First-principles data

Q: What does r2SCAN+rVV10 give for Hf2CuGa3 (Cm)?
A: The calculated E_gap is 0.0 eV.

Task: estimate the DFT-r2SCAN result for ZrTa2C2 (R-3m).
Answer: weighted surface energy of the Wulff shape 2.298 J/m^2, proportion of the equilibrium particle surface occupied by the dominant facet type 90 %, Wulff shape flatness 1, elongation of the Wulff polyhedron 1.07, equilibrium morphology sphericity 0.83 and E_f of a 5 nm nanoparticle -0.551 eV/atom

Q: What does r2SCAN+rVV10 give for the (110) surface of chalcopyrite CdSnP2 (I-42d) (remark: about 0.5 eV less on a face of like energy)?
A: The electron affinity E_ea calculated with a semilocal XC functional is 4.54 eV and the semilocal ionization energy is 5.36 eV.
In the lab, CdSnP2 (chalcopyrite, I-42d) shows an electron affinity of 4.41 eV.

Task: estimate the HSEsol result for ZrSnSe4 (P2/m).
Answer: formation energy per atom -0.9 eV/atom

Task: estimate the DFT-r2SCAN result for Hf2GaGe (P2_1/m) (remark: 69% if the elements aren't told apart).
Answer: proportion of the equilibrium particle surface occupied by the dominant facet type 35 %

Q: What does DFT-r2SCAN give for ZrCu2Zn (Fm-3m)?
A: The ρ is 8.06 g cm⁻³, the ΔE vs. competing phases is -3 meV atom⁻¹, the cohesion energy is 3.98 eV/atom and the density of states at the Fermi energy is 0.31 per eV per atom.

Task: estimate the DFT-PBEsol result for LaCuGe2 (Cmcm) (compare: elements).
Answer: V_0 (PBEsol) 19.48 A^3/atom and E_f (PBEsol) -0.677 eV/atom

Task: estimate the DFT-r2SCAN result for a (10-10) slab of V3SiC2 (P6_3/mmc).
Answer: energy of oxygen adsorption with the regularized-restored SCAN (r²SCAN) functional -1.342 eV